{"compound": "PdZrAs2", "space_group": "P4/nmm", "system": "(100) surface, 3.9 Å film", "method": "r²SCAN", "avg. NN distance rNN [angstrom]": 2.566, "distance between the top and bottom atomic planes of the slab [angstrom]": 2.603, "smallest interatomic separation [angstrom]": 2.512}
{"compound": "Ti3Ir2NiIn2Al", "space_group": "Amm2, no. 38", "system": "(010)-oriented surface, 19.0 Å slab", "method": "r2SCAN+rVV10", "calculated VBM–CBM gap [eV]": 0.00}
{"compound": "CaCu2As2", "space_group": "P-3m1", "system": "(11-20) surface, 6.0 Å film", "method": "LDA", "remark": "doubtful: it includes the strain energy of another functional's geometry", "surface energy γ [J m⁻²]": 0.95}
{"compound": "Sc2Pt8As", "space_group": "P4/mmm, no. 123", "system": "germanium incorporated on the arsenic sublattice (Ge_As), 1 in every 4 substituted", "method": "r²SCAN", "density of states within about 0.4 eV of the Fermi energy [states/eV per atom]": 0.412}